r2SCAN gives La₃PdCu₅ (space group P6̄2m) a modulus of rigidity of 19 GPa and an E of 52 GPa. r2SCAN predicts that Y2NiRuO6 (space group P21/c) has a modulus of rigidity of 77 GPa and an E of 204 GPa.